Simulation summary

| Compound | Symmetry | Functional | Result |
|---|---|---|---|
| orthorhombic La2Pt4Al5 | Fmmm, #69 | DFT (r2SCAN) | unscreened plasma energy of free electrons 3.68 eV; least unscreened plasma energy over polarisations 2.99 eV; lowest plasmon 15.37 eV; sunlight absorbed by an opaque piece 42 %; daylight through a 10 nm film 28 %; width of hyperbolic range 0.00 eV |
| Y2RuZn6 | P-3m1 | DFT (r2SCAN) | unscreened plasma energy of free electrons 3.49 eV; least unscreened plasma energy over polarisations 3.43 eV; lowest plasmon 13.91 eV; sunlight absorbed by an opaque piece 40 %; daylight through a 10 nm film 17 %; width of hyperbolic range 0.00 eV |
| cubic V6SiP | Pm-3, #200 | DFT (r2SCAN) | unscreened plasma energy of free electrons 3.11 eV; lowest plasmon 20.60 eV; sunlight absorbed by an opaque piece 38 %; daylight through a 10 nm film 14 %; mean interband ε2 from 800 to 2500 nm 50 |
| C20H28AuS6 | P-1 | r2SCAN+rVV10 | unscreened plasma energy of free electrons 0.72 eV; least unscreened plasma energy over polarisations 0.01 eV; lowest plasmon 0.50 eV; interband onset 0.70 eV; width of clear window above plasmon 0.20 eV; sunlight absorbed by an opaque piece 86 % |
| tetragonal BaAgInSn2 | I-4m2, #119 | DFT (r2SCAN) | unscreened plasma energy of free electrons 2.88 eV; least unscreened plasma energy over polarisations 2.59 eV; lowest plasmon 11.01 eV; sunlight absorbed by an opaque piece 44 %; daylight through a 10 nm film 20 %; width of hyperbolic range 0.00 eV |
| LaAuZn2Ga | Imm2 | DFT (r2SCAN) | unscreened plasma energy of free electrons 5.13 eV; least unscreened plasma energy over polarisations 5.02 eV; lowest plasmon 12.30 eV; plasmonic quality −ε1/ε2 at 633 nm 0.25; sunlight absorbed by an opaque piece 37 %; daylight through a 10 nm film 29 % |
| monoclinic La8Au2Zn | C2/m, #12 | DFT (r2SCAN) | unscreened plasma energy of free electrons 2.55 eV; least unscreened plasma energy over polarisations 2.28 eV; lowest plasmon 10.89 eV; plasmonic quality −ε1/ε2 at 633 nm 0.51; sunlight absorbed by an opaque piece 33 %; daylight through a 10 nm film 22 % |
| trigonal HfMnAs2 | P-3m1, #164 | DFT (r2SCAN) | unscreened plasma energy of free electrons 3.32 eV; least unscreened plasma energy over polarisations 2.64 eV; lowest plasmon 18.60 eV; plasmonic quality −ε1/ε2 at 633 nm 0.07; sunlight absorbed by an opaque piece 46 %; daylight through a 10 nm film 31 % |
| hexagonal ZrTi6Sb6 | P6/mmm, #191 | DFT (r2SCAN) | unscreened plasma energy of free electrons 2.86 eV; least unscreened plasma energy over polarisations 2.80 eV; lowest plasmon 17.49 eV; sunlight absorbed by an opaque piece 47 %; daylight through a 10 nm film 24 %; width of hyperbolic range 0.00 eV |
| SrCaPtGa | Amm2 | DFT (r2SCAN) | unscreened plasma energy of free electrons 4.08 eV; least unscreened plasma energy over polarisations 2.42 eV; lowest plasmon 7.42 eV; plasmonic quality −ε1/ε2 at 633 nm 0.57; sunlight absorbed by an opaque piece 43 %; daylight through a 10 nm film 45 % |
| tetragonal La2YInC | P4/mmm, #123 | DFT (r2SCAN) | unscreened plasma energy of free electrons 1.46 eV; lowest plasmon 12.08 eV; sunlight absorbed by an opaque piece 51 %; daylight through a 10 nm film 27 %; width of hyperbolic range 0.00 eV; mean interband ε2 from 800 to 2500 nm 23 |
| orthorhombic Au3ZnGa2 | Pmmn, #59 | DFT (r2SCAN) | unscreened plasma energy of free electrons 5.94 eV; least unscreened plasma energy over polarisations 5.82 eV; lowest plasmon 11.23 eV; plasmonic quality −ε1/ε2 at 633 nm 0.40; sunlight absorbed by an opaque piece 29 %; daylight through a 10 nm film 14 % |
| Mg5Al2Sn | I4/mcm | DFT (r2SCAN) | unscreened plasma energy of free electrons 5.24 eV; least unscreened plasma energy over polarisations 4.99 eV; lowest plasmon 12.63 eV; plasmonic quality −ε1/ε2 at 633 nm 0.89; sunlight absorbed by an opaque piece 22 %; daylight through a 10 nm film 16 % |
| orthorhombic Au4SiBi | Cmcm, #63 | DFT (r2SCAN) | unscreened plasma energy of free electrons 4.50 eV; least unscreened plasma energy over polarisations 3.94 eV; lowest plasmon 11.21 eV; plasmonic quality −ε1/ε2 at 633 nm 0.32; sunlight absorbed by an opaque piece 35 %; daylight through a 10 nm film 19 % |
| orthorhombic Sr3Mg2Au3Sn | Amm2, #38 | DFT (r2SCAN) | unscreened plasma energy of free electrons 3.11 eV; least unscreened plasma energy over polarisations 2.08 eV; lowest plasmon 9.75 eV; plasmonic quality −ε1/ε2 at 633 nm 0.49; sunlight absorbed by an opaque piece 38 %; daylight through a 10 nm film 36 % |
| In4Sb3Se | I-42m | r2SCAN+rVV10 | unscreened plasma energy of free electrons 2.89 eV; least unscreened plasma energy over polarisations 2.34 eV; lowest plasmon 1.10 eV; width of clear window above plasmon 0.00 eV; sunlight absorbed by an opaque piece 65 %; daylight through a 10 nm film 41 % |
| orthorhombic CaNiTa2N4 | Cmcm, #63 | DFT (r2SCAN) | unscreened plasma energy of free electrons 1.54 eV; least unscreened plasma energy over polarisations 0.97 eV; lowest plasmon 14.10 eV; sunlight absorbed by an opaque piece 61 %; daylight through a 10 nm film 31 %; width of hyperbolic range 0.26 eV |
| tetragonal AuSn4 | I41/a, #88 | DFT (r2SCAN) | unscreened plasma energy of free electrons 6.17 eV; least unscreened plasma energy over polarisations 6.04 eV; lowest plasmon 13.07 eV; plasmonic quality −ε1/ε2 at 633 nm 0.98; sunlight absorbed by an opaque piece 21 %; daylight through a 10 nm film 14 % |
| tetragonal Sc5BS4 | I4/m, #87 | DFT (r2SCAN) | unscreened plasma energy of free electrons 4.07 eV; least unscreened plasma energy over polarisations 3.86 eV; lowest plasmon 12.14 eV; sunlight absorbed by an opaque piece 58 %; daylight through a 10 nm film 47 %; width of hyperbolic range 0.00 eV |
| tetragonal LaMgIrSi2 | I-4m2, #119 | DFT (r2SCAN) | unscreened plasma energy of free electrons 3.29 eV; least unscreened plasma energy over polarisations 3.21 eV; lowest plasmon 15.36 eV; sunlight absorbed by an opaque piece 48 %; daylight through a 10 nm film 28 %; width of hyperbolic range 0.00 eV |
| tetragonal Y2Ni4AgGe3 | P-4m2, #115 | DFT (r2SCAN) | unscreened plasma energy of free electrons 4.36 eV; least unscreened plasma energy over polarisations 3.90 eV; lowest plasmon 15.15 eV; plasmonic quality −ε1/ε2 at 633 nm 0.27; sunlight absorbed by an opaque piece 41 %; daylight through a 10 nm film 34 % |
| rhombohedral La6CoRhPt2 | R3, #146 | DFT (r2SCAN) | unscreened plasma energy of free electrons 2.24 eV; lowest plasmon 10.86 eV; plasmonic quality −ε1/ε2 at 633 nm 0.15; sunlight absorbed by an opaque piece 44 %; daylight through a 10 nm film 29 %; width of hyperbolic range 0.00 eV |
| Ni2RhGe | P4/mmm | DFT (r2SCAN) | unscreened plasma energy of free electrons 3.18 eV; least unscreened plasma energy over polarisations 2.75 eV; lowest plasmon 17.92 eV; plasmonic quality −ε1/ε2 at 633 nm 0.12; sunlight absorbed by an opaque piece 36 %; daylight through a 10 nm film 14 % |
| tetragonal La2MgAu4Al3 | P-4m2, #115 | DFT (r2SCAN) | unscreened plasma energy of free electrons 4.06 eV; least unscreened plasma energy over polarisations 2.68 eV; lowest plasmon 11.47 eV; plasmonic quality −ε1/ε2 at 633 nm 0.38; sunlight absorbed by an opaque piece 37 %; daylight through a 10 nm film 33 % |